{"formula": "InGaZnO₄ (IGZO)", "sg": "P2/m", "case": "W_In-Oᵢ complex, Ga and Zn ordered in rows, charge +3, C1 symmetry, atom: the defect's O, with 1 O and 1 W as neighbours", "xc": "r²SCAN", "remark": "further local modes may be missing", "valence angle ∠(O–O–W) [°]": 119}